## tetragonal CuAuAl2Se4 (copper gold aluminum selenide) (I-4)
r2SCAN results
remark: doubtful: the cell and its end members may not have kept one structure
excess enthalpy over a mechanical mixture of I-42d CuAlSe2 and I-42d AuAlSe2: 2.374 meV per atom